Computed values

r²SCAN predicts that tetragonal CaAu2Ge2 in I4/mmm (remark: without LO-TO splitting) has a highest zone-center phonon frequency of 243 cm⁻¹.

HSE06 gives Au2Al2SSe3 in C2 a calculated smallest direct gap of 3.027 eV.